Computed values

Hf (hafnium) (space group P6_3/mmc, No. 194), iridium diffusing by the vacancy mechanism, on the Hf sublattice, in a pair with one Hf vacancy
functional: r2SCAN meta-GGA
Ir magnetic moment at the saddle point: 0 μ_B
V_rel (saddle point): -13.6 Å³
minimum Ir-Hf distance at the transition state: 2.54 angstrom